PBEsol gives BaPdF4 (#140) (remark: doubtful) a hole effective mass m_h* harmonically averaged over directions of 5.091 m₀.
PET-MAD-S 1.6 (machine-learned potential) gives ordered Sc0.25Ga0.25Al0.5N (#6) (biaxially strained by -0.8% in the (001) plane) a volume per atom of 11.5 Å3/atom.
r²SCAN+rVV10 gives WMo3S3Te5 (Cm) (+2.4% shear strain between [010] and [001]) an average electron effective mass of 0.62 m₀.
PBEsol gives Pb2GaTaN4 (#99) (at 3 GPa) a ΔV/V_0 of -2.159 %.